Simulation summary

| compound | space group | method | density [g/cm³] | energy above competing phases [meV/atom] |
|---|---|---|---|---|
| DyMnO3 (dysprosium manganite) | P63cm, No. 185 | r2SCAN | 7.15 | -32 |